Simulation summary

Task: estimate the DFT (r2SCAN) result for L11 PdAg.
Answer: elongation of the equilibrium shape 1.04, flatness of the equilibrium shape 1, mean surface energy of the equilibrium shape 1.30 J/m², formation energy of a 5 nm particle 0.090 eV per atom and sphericity of the equilibrium shape 0.93

Task: estimate the DFT (r2SCAN) result for YHf2B6 (space group P6/mmm).
Answer: elongation of the equilibrium shape 1.07, flatness of the equilibrium shape 1, mean surface energy of the equilibrium shape 2.688 J/m², formation energy of a 5 nm particle -0.671 eV per atom and sphericity of the equilibrium shape 0.94